First-principles data

We ran rev-vdW-DF2 on SiHCl2 adsorbed on the Si-terminated (110) face of Mo3Si after preadsorption of 3.7 PF3 species per nm² (1.35 nm² surface supercell) and found that its shortest interfacial Si–Mo bond, adsorbate Si to surface Mo is 2.45 angstrom, its minimum Si(ads)-Si(surf) bond distance is 2.57 angstrom, its shortest interfacial H–Mo bond, adsorbate H to surface Mo is 1.78 angstrom, its adsorbate Cl–Si bond length is 2.12 angstrom and its adsorbate Si–H bond length is 1.86 angstrom.